DFT results

a single Ga-for-Ni substitution 0.3 Å under the mixed Ni–Si termination of NiSi(111) (axes b < a < c, Ga relaxes off the site) was studied in r²SCAN+rVV10 on rescaled rev-vdW-DF2 geometries (remark: the same calculation in rev-vdW-DF2 missed its lab check on pure metals), where its substitutional formation energy E_f (μ_Ga from gaseous GaH3 minus 3/2 H2, μ_Ni from ferromagnetic solid Ni) equals -0.73 eV and its solute segregation energy (zero at the corresponding site 4.0 Å deep, negative where this site is more stable) equals -1.61 eV. Within r²SCAN+rVV10 on rescaled rev-vdW-DF2 geometries, N_Si in RhSi(011) (MnP type, Si termination, depth 1.4 Å) (axes b < a < c, N relaxes off the site) (remark: the same calculation in rev-vdW-DF2 missed its lab check on pure metals) is found to have a substitution energy E_sub with NH3 gas minus 3/2 H2 as the N reservoir and solid Si as the Si reservoir of 4.09 eV and a solute segregation energy (zero at the corresponding site 4.2 Å deep, negative where this site is more stable) of -0.73 eV. Ge in place of one W atom in the top plane of the W(100) surface was studied in rev-vdW-DF2 (remark: this method missed its lab check on pure metals), where its energy to replace one tungsten atom with germanium using the elemental solids as reservoirs equals -1.68 eV and its solute segregation energy (zero at the corresponding site 4.6 Å deep, negative where this site is more stable) equals -3.18 eV. Within r²SCAN+rVV10 on rescaled rev-vdW-DF2 geometries, Ta in place of one Si atom in the top plane of the Si-terminated TaSi2(10-12) surface (remark: the same calculation in rev-vdW-DF2 missed its lab check on pure metals) is found to have an energy to replace one silicon atom with tantalum using the elemental solids as reservoirs of 2.28 eV and a solute segregation energy (zero at the corresponding site 4.2 Å deep, negative where this site is more stable) of 0.42 eV. Within BEEF-vdW on rescaled rev-vdW-DF2 geometries, a single Ti_Si defect 2.7 Å beneath the Si-terminated IrSi(011) surface (axes b < a < c) (remark: the same calculation in rev-vdW-DF2 missed its lab check on pure metals) is found to have an energy to replace one silicon atom with titanium using the elemental solids as reservoirs of -0.09 eV. F in place of one Ta atom 3.3 Å below the N-terminated ε-TaN(10-11) surface (F relaxes off the site) was studied in BEEF-vdW on rescaled rev-vdW-DF2 geometries (remark: the same calculation in rev-vdW-DF2 missed its lab check on pure metals), where its incorporation energy of F in place of Ta (F supplied by gaseous HF minus ½ H2, displaced atom going to crystalline Ta) equals 4.18 eV. Within RPBE on rescaled rev-vdW-DF2 geometries, substitutional N on the Si site 0.5 Å below the Si/Ti-terminated C54-TiSi2(131) surface (axes a < b < c) (remark: the same calculation in rev-vdW-DF2 missed its lab check on pure metals; metastable, as a structure with a displaced host atom lies lower) is found to have a substitution energy E_sub with NH3 gas minus 3/2 H2 as the N reservoir and solid Si as the Si reservoir of 1.50 eV and a solute segregation energy (zero at the corresponding site 4.6 Å deep, negative where this site is more stable) of -1.48 eV. Within rev-vdW-DF2, S_Ir in IrAl(110) (Al/Ir-terminated, site depth 2.3 Å) (S relaxes off the site) (remark: this method missed its lab check on pure metals; metastable, as the impurity lies over 1 eV lower away from the site) is found to have an E_f(S_Ir) referenced to H2S(g) − H2(g) and solid Ir of 2.47 eV and a solute segregation energy (zero at the corresponding site 4.4 Å deep, negative where this site is more stable) of -1.05 eV. Si_W in a-W36Si14N50 (mean over sites) was studied in PBEsol on r²SCAN geometries (remark: not checked against measurements; a learned potential made the glass; the glass settled further at some sites), where its substitutional energy with respect to bulk silicon and bulk tungsten equals -0.28 eV. Sb_Zr in ZrSi2(021) (Si-terminated, site depth 4.6 Å) (axes c < a < b) was studied in BEEF-vdW on rescaled rev-vdW-DF2 geometries (remark: the same calculation in rev-vdW-DF2 missed its lab check on pure metals; metastable, as a structure with a displaced host atom lies lower), where its substitution energy E_sub with SbH3 gas minus 3/2 H2 as the Sb reservoir and solid Zr as the Zr reservoir equals 3.64 eV. a single Ge_Si defect 1.4 Å beneath the Si-terminated NiSi2(111) surface was studied in BEEF-vdW on rescaled rev-vdW-DF2 geometries (remark: the same calculation in rev-vdW-DF2 missed its lab check on pure metals), where its energy to replace one silicon atom with germanium using the elemental solids as reservoirs equals 0.57 eV and its solute segregation energy (zero at the corresponding site 4.6 Å deep, negative where this site is more stable) equals 0.12 eV. the Rh(100) slab with a single Mo-for-Rh substitution at 1.8 Å depth was studied in r²SCAN+rVV10 on rescaled rev-vdW-DF2 geometries (remark: the same calculation in rev-vdW-DF2 missed its lab check on pure metals), where its energy to replace one rhodium atom with molybdenum using the elemental solids as reservoirs equals -1.30 eV and its solute segregation energy (zero at the corresponding site 3.7 Å deep, negative where this site is more stable) equals -0.50 eV. the Mo(111) slab with a single Al-for-Mo substitution at 2.5 Å depth was studied in BEEF-vdW on rescaled rev-vdW-DF2 geometries (remark: the same calculation in rev-vdW-DF2 missed its lab check on pure metals), where its energy to replace one molybdenum atom with aluminum using the elemental solids as reservoirs equals -0.10 eV and its solute segregation energy (zero at the corresponding site 5.2 Å deep, negative where this site is more stable) equals 0.03 eV. Within rev-vdW-DF2, Pt_Si in NbSi2(10-12) (Si-terminated, top-plane site) (remark: this method missed its lab check on pure metals) is found to have an energy to replace one silicon atom with platinum using the elemental solids as reservoirs of 0.80 eV and a solute segregation energy (zero at the corresponding site 4.1 Å deep, negative where this site is more stable) of -0.29 eV. stepped Ir(211) with one Ir atom at a depth of 2.2 Å replaced by Ag was studied in BEEF-vdW on rescaled rev-vdW-DF2 geometries (remark: the same calculation in rev-vdW-DF2 missed its lab check on pure metals), where its energy to replace one iridium atom with silver using the elemental solids as reservoirs equals 1.31 eV and its solute segregation energy (zero at the corresponding site 4.6 Å deep, negative where this site is more stable) equals -0.34 eV. Within BEEF-vdW on rescaled rev-vdW-DF2 geometries, the Al(111) slab with a single B-for-Al substitution at 4.7 Å depth (B relaxes off the site) (remark: the same calculation in rev-vdW-DF2 missed its lab check on pure metals) is found to have a substitution energy E_sub with BH3 gas minus 3/2 H2 as the B reservoir and solid Al as the Al reservoir of 1.04 eV. Within r²SCAN+rVV10 on rescaled rev-vdW-DF2 geometries, Ta_Ru in the outermost atomic layer of Ru(0001) (remark: the same calculation in rev-vdW-DF2 missed its lab check on pure metals) is found to have an energy to replace one ruthenium atom with tantalum using the elemental solids as reservoirs of -1.06 eV and a solute segregation energy (zero at the corresponding site 4.2 Å deep, negative where this site is more stable) of -0.38 eV. Within RPBE on rescaled rev-vdW-DF2 geometries, the Pd(100) slab with a single Ge-for-Pd substitution at 1.9 Å depth (remark: the same calculation in rev-vdW-DF2 missed its lab check on pure metals) is found to have an energy to replace one palladium atom with germanium using the elemental solids as reservoirs of -1.69 eV and a solute segregation energy (zero at the corresponding site 3.9 Å deep, negative where this site is more stable) of -0.05 eV. a single Br_Si defect 3.1 Å beneath the Si-terminated PtSi(011) surface (axes b < a < c) was studied in rev-vdW-DF2 (remark: this method missed its lab check on pure metals), where its incorporation energy of Br in place of Si (Br supplied by gaseous HBr minus ½ H2, displaced atom going to crystalline Si) equals 3.29 eV and its solute segregation energy (zero at the corresponding site 5.1 Å deep, negative where this site is more stable) equals 0.15 eV. Al in place of one Cu atom 4.1 Å below the Cu(111) surface was studied in rev-vdW-DF2 (remark: this method missed its lab check on pure metals), where its energy to replace one copper atom with aluminum using the elemental solids as reservoirs equals -0.70 eV. Sb in place of one Al atom 5.5 Å below the Al-terminated γ-TiAl(110) surface (indices of the four-atom cell) was studied in r²SCAN+rVV10 on rescaled rev-vdW-DF2 geometries (remark: the same calculation in rev-vdW-DF2 missed its lab check on pure metals; the slab may have a lower magnetic state), where its substitution energy E_sub with SbH3 gas minus 3/2 H2 as the Sb reservoir and solid Al as the Al reservoir equals -1.18 eV. W in place of one Ni atom in the top plane of the Ni-terminated δ-Ni2Si(100) surface (axes b < a < c) was studied in BEEF-vdW on rescaled rev-vdW-DF2 geometries (remark: the same calculation in rev-vdW-DF2 missed its lab check on pure metals; the clean slab may be magnetic; run without spin, though it may be magnetic), where its substitution energy of W for Ni relative to solid W and ferromagnetic bulk Ni equals 2.57 eV. Ge_Ru in RuAl(110) (Al/Ru-terminated, site depth 2.1 Å) was studied in rev-vdW-DF2 (remark: this method missed its lab check on pure metals), where its energy to replace one ruthenium atom with germanium using the elemental solids as reservoirs equals 0.42 eV and its solute segregation energy (zero at the corresponding site 4.2 Å deep, negative where this site is more stable) equals -0.59 eV. one tungsten atom substituting for silicon in the uppermost plane of the silicon-terminated (112) face of tetragonal MoSi2 was studied in BEEF-vdW on rescaled rev-vdW-DF2 geometries (remark: the same calculation in rev-vdW-DF2 missed its lab check on pure metals), where its energy to replace one silicon atom with tungsten using the elemental solids as reservoirs equals 2.61 eV and its solute segregation energy (zero at the corresponding site 4.4 Å deep, negative where this site is more stable) equals 0.11 eV.